Computed values

crystal  symmetry  method  result
tetragonal Sn4Ga3CuSr2  P-4m2  r²SCAN  average volume of strontium atoms by Bader partitioning 21.2 Å^3; average volume of copper atoms by Bader partitioning 20.1 Å^3; average volume of gallium atoms by Bader partitioning 22.6 Å^3; average volume of tin atoms by Bader partitioning 30.5 Å^3
monoclinic La2O4  C2/m  r²SCAN  hydrostatic pressure coefficient of the energy gap -5.8 meV/GPa; theoretical dE_g/d ln V 0.71 eV; theoretical a_V (lowest direct gap) -0.26 eV; bulk modulus under hydrostatic loading 123 GPa